Calculated properties

Compound & Symmetry & Functional & Remark & Result \\
\hline
InGa$_3$PBi$_3$ & P3m1 & DFT (PBEsol) & - & elastic constant C$_{44}$ 17.27 GPa; ν (Hill average) 0.310; longitudinal wave velocity of the polycrystalline aggregate 3.204 km/s; transverse acoustic velocity v$_T$ in polycrystalline form 1.682 km/s; θ$_D$^el 180.2 K \\
KInF$_2$Cl$_2$ & P4/mmm & PET-MAD-S 1.6 (machine-learned potential) & - & elastic constant C$_{44}$ 3.88 GPa; ν (Hill average) 0.350 \\
Ti$_2$MoPd & Fm-3m & DFT (PBEsol) & - & elastic constant C$_{44}$ 71.42 GPa; ν (Hill average) 0.311; longitudinal wave velocity of the polycrystalline aggregate 6.011 km/s; transverse acoustic velocity v$_T$ in polycrystalline form 3.145 km/s; θ$_D$^el 424.8 K \\
ordered Mg$_{0.5}$Zn$_{0.5}$Ge$_{0.5}$Si$_{0.5}$P$_2$ & I-4 & SevenNet-l3i5 (machine-learned potential) & - & elastic constant C$_{44}$ 37.76 GPa; highest Gamma-point phonon wavenumber of the calculated cell 422.7 1/cm; ν (Hill average) 0.318; longitudinal wave velocity of the polycrystalline aggregate 5.918 km/s; transverse acoustic velocity v$_T$ in polycrystalline form 3.059 km/s; θ$_D$^el 369.6 K \\
LaTi2TaO8 & I-4m2 & PET-OMat-S+D3(BJ) (machine-learned potential) & - & elastic constant C$_{44}$ 31.71 GPa; ν (Hill average) 0.369; longitudinal wave velocity of the polycrystalline aggregate 6.587 km/s; transverse acoustic velocity v$_T$ in polycrystalline form 3.005 km/s; θ$_D$^el 426.8 K \\
Ta$_2$VC$_2$Si & I4mm & PET-MAD-S 1.6 (machine-learned potential) & - & elastic constant C$_{44}$ 70.01 GPa; ν (Hill average) 0.276; longitudinal wave velocity of the polycrystalline aggregate 5.934 km/s; transverse acoustic velocity v$_T$ in polycrystalline form 3.299 km/s; θ$_D$^el 463.9 K \\
La5YAu4Li2 & I4mm & MACE-MPA-0 (machine-learned potential) & - & elastic constant C$_{44}$ 14.06 GPa; ν (Hill average) 0.341; longitudinal wave velocity of the polycrystalline aggregate 2.788 km/s; transverse acoustic velocity v$_T$ in polycrystalline form 1.370 km/s; θ$_D$^el 152.5 K \\
AgCd$_2$InSe$_4$ & I-42m & DFT (PBEsol) & - & elastic constant C$_{44}$ 21.40 GPa; ν (Hill average) 0.371; longitudinal wave velocity of the polycrystalline aggregate 3.567 km/s; transverse acoustic velocity v$_T$ in polycrystalline form 1.613 km/s; θ$_D$^el 179.0 K \\
Pt$_5$Rh & P-62m & DFT (PBEsol) & - & elastic constant C$_{44}$ 32.98 GPa; orientationally averaged unscreened plasma frequency 6.583 eV; ħω_p,c 5.880 eV; direction-averaged ρλ 4.679 10⁻¹⁶ Ω m²; ρ$_{0λ}$ within the basal plane 4.368 10⁻¹⁶ Ω m²; ρ × λ parallel to the c axis 5.454 10⁻¹⁶ Ω m² \\
Cd4Pt2InAl & P-6m2 & PET-OMAD-S (machine-learned potential) & - & elastic constant C$_{44}$ 32.91 GPa; ν (Hill average) 0.344; longitudinal wave velocity of the polycrystalline aggregate 3.872 km/s; transverse acoustic velocity v$_T$ in polycrystalline form 1.886 km/s; θ$_D$^el 236.4 K \\
ordered NaZnGe$_{0.5}$Sn$_{0.5}$ & P-6m2 & DFT (r2SCAN) & - & elastic constant C$_{44}$ 15.84 GPa; ν (Hill average) 0.241; longitudinal wave velocity of the polycrystalline aggregate 3.384 km/s; transverse acoustic velocity v$_T$ in polycrystalline form 1.976 km/s; θ$_D$^el 235.4 K \\
LiGaSe2 & P3m1 & DFT (PBEsol) & - & elastic constant C$_{44}$ 8.81 GPa; ν (Hill average) 0.331; longitudinal wave velocity of the polycrystalline aggregate 3.528 km/s; transverse acoustic velocity v$_T$ in polycrystalline form 1.772 km/s; θ$_D$^el 208.3 K \\
Mo$_4$SnPN$_2$ & P-6m2 & MACE-MPA-0 (machine-learned potential) & doubtful: it relaxed to a cell whose proportions differ from the given one's by over 8% & elastic constant C$_{44}$ 74.24 GPa; ν (Hill average) 0.325; longitudinal wave velocity of the polycrystalline aggregate 4.956 km/s; transverse acoustic velocity v$_T$ in polycrystalline form 2.526 km/s; θ$_D$^el 352.4 K \\
YZrPd$_2$Sb$_2$ & P-3m1 & MACE-MPA-0 (machine-learned potential) & - & elastic constant C$_{44}$ 39.18 GPa; ν (Hill average) 0.339; longitudinal wave velocity of the polycrystalline aggregate 4.226 km/s; transverse acoustic velocity v$_T$ in polycrystalline form 2.086 km/s; θ$_D$^el 250.8 K \\
Mg2AgAl & P63/mmc & PET-OMat-S (machine-learned potential) & - & elastic constant C$_{44}$ 27.38 GPa; ν (Hill average) 0.260; longitudinal wave velocity of the polycrystalline aggregate 5.131 km/s; transverse acoustic velocity v$_T$ in polycrystalline form 2.921 km/s; θ$_D$^el 359.0 K \\
Co₂NdMgP₂ & P3̄m1 & SevenNet-l3i5 (machine-learned potential) & - & elastic constant C$_{44}$ 63.22 GPa; ν (Hill average) 0.304; longitudinal wave velocity of the polycrystalline aggregate 5.479 km/s; transverse acoustic velocity v$_T$ in polycrystalline form 2.909 km/s; θ$_D$^el 390.1 K \\
Ca$_2$CuAl$_7$ & P4mm & PET-OMAD-S (machine-learned potential) & - & elastic constant C$_{44}$ 35.92 GPa; ν (Hill average) 0.264; longitudinal wave velocity of the polycrystalline aggregate 6.136 km/s; transverse acoustic velocity v$_T$ in polycrystalline form 3.475 km/s; θ$_D$^el 427.0 K \\
In$_3$Ga$_4$Sb$_7$ & R3m & PET-OMat-S+D3(BJ) (machine-learned potential) & - & elastic constant C$_{44}$ 18.58 GPa; ν (Hill average) 0.292; theoretical Vickers hardness (H$_v$, empirical model) 3.172 GPa; longitudinal wave velocity of the polycrystalline aggregate 3.583 km/s; transverse acoustic velocity v$_T$ in polycrystalline form 1.943 km/s; θ$_D$^el 204.5 K \\
KHSe & R3m & MACE-MPA-0 (machine-learned potential) & - & elastic constant C$_{44}$ 9.08 GPa; ν (Hill average) 0.335; longitudinal wave velocity of the polycrystalline aggregate 3.189 km/s; transverse acoustic velocity v$_T$ in polycrystalline form 1.587 km/s; θ$_D$^el 179.5 K \\
TaSiSb & P4/nmm & MACE-MPA-0 (machine-learned potential) & - & elastic constant C$_{44}$ 112.0 GPa; ν (Hill average) 0.265; longitudinal wave velocity of the polycrystalline aggregate 5.565 km/s; transverse acoustic velocity v$_T$ in polycrystalline form 3.149 km/s; θ$_D$^el 395.7 K \\
Ta$_3$Mo$_3$Al$_2$C$_4$ & P3m1 & PET-MAD-S 1.6 (machine-learned potential) & - & elastic constant C$_{44}$ 135.6 GPa; ν (Hill average) 0.273; longitudinal wave velocity of the polycrystalline aggregate 5.553 km/s; transverse acoustic velocity v$_T$ in polycrystalline form 3.105 km/s; θ$_D$^el 439.1 K \\
ordered Ba$_{0.5}$Ca$_{0.5}$ZnSn & P-3m1 & PET-OMat-S (machine-learned potential) & - & elastic constant C$_{44}$ 27.54 GPa; ν (Hill average) 0.231; longitudinal wave velocity of the polycrystalline aggregate 3.529 km/s; transverse acoustic velocity v$_T$ in polycrystalline form 2.087 km/s; θ$_D$^el 226.6 K \\
Zr$_2$Ta$_2$Rh & I4/mmm & PET-OMAD-S (machine-learned potential) & - & elastic constant C$_{44}$ 50.74 GPa; ν (Hill average) 0.360; longitudinal wave velocity of the polycrystalline aggregate 4.198 km/s; transverse acoustic velocity v$_T$ in polycrystalline form 1.961 km/s; θ$_D$^el 250.0 K \\
Mg2LuAg & F-43m & DFT (PBEsol) & - & elastic constant C$_{44}$ 45.25 GPa; ν (Hill average) 0.310; longitudinal wave velocity of the polycrystalline aggregate 3.760 km/s; transverse acoustic velocity v$_T$ in polycrystalline form 1.974 km/s; θ$_D$^el 239.0 K \\